| formula | case | functional | Co-C bond length (3 nearest C atoms) [Å] | force constant k of the Co–C stretch (3 nearest C atoms) [eV/Å²] | Co-Si bond length (3 nearest Si atoms) [Å] | force constant k of the Co–Si stretch (3 nearest Si atoms) [eV/Å²] | cobalt–carbon separation for the 4th to 6th closest neighbouring carbon atoms [Å] | Co–C stretching force constant for the 4th to 6th nearest C atoms [eV/Å²] |
|---|---|---|---|---|---|---|---|---|
| 4H-silicon carbide | Co interstitial, 4H polytype, charge +1, 2 unpaired electrons | PBEsol | 2.09 | 6.5 | 2.13 | 11.2 | 2.32 | 0.8 |